- zinc-blende AlAs (F-43m), Te substituting for As, 1 in 16: PBE+D3 (remark: doubtful) total magnetic moment per cell 0.009 Bohr magnetons, largest local magnetic moment (spin contribution) 0.001 Bohr magnetons
- alpha-calcium difluoride, O at the F position (O_{F}), 1 in 16: vdW-DF-cx total magnetic moment per cell 1 Bohr magnetons, largest local magnetic moment (spin contribution) 0.668 Bohr magnetons
- MgZn2Te3 (Imm2), Bi substituting for Zn, 1 in 10: WC total magnetic moment per cell 1 Bohr magnetons, largest local magnetic moment (spin contribution) 0.555 Bohr magnetons
- ferroelectric lithium metatantalate, N at the O position (N_{O}), 16.7% N: r2SCAN meta-GGA total magnetic moment per cell 1 Bohr magnetons, largest local magnetic moment (spin contribution) 0.563 Bohr magnetons
- ferrous aluminate spinel, neutral missing Fe atom (v_{Fe}), 28-atom cell: DFT (PBE) total magnetic moment per cell 4.257 Bohr magnetons, largest local magnetic moment (spin contribution) 3.858 Bohr magnetons
- layered alpha-lithium aluminium oxide, neutral H interstitial (H_{i}), 28-atom cell: PBE+D4 total magnetic moment per cell 1 Bohr magnetons, largest local magnetic moment (spin contribution) 0.850 Bohr magnetons
- LuAl3O6 (#146), Hg at the Al position (Hg_{Al}) (site 1 of 3), 1 in 12: r2SCAN meta-GGA total magnetic moment per cell 1 Bohr magnetons, largest local magnetic moment (spin contribution) 0.134 Bohr magnetons
- rubidium nickel trichloride (RbNiCl3) (#194), neutral missing Cl atom (v_{Cl}), 30-atom cell: DFT (PBEsol) total magnetic moment per cell 11 Bohr magnetons, largest local magnetic moment (spin contribution) 1.430 Bohr magnetons